First-principles data

HoNiSb2 in P4/nmm / r2SCAN / electric field gradient Vzz at Ni 1.17 ×10²¹ V/m² / ηQ(Ni) 0.00 / Ni quadrupolar coupling magnitude 4.58 MHz / maximum nickel nuclear quadrupole resonance (NQR) frequency 2.29 MHz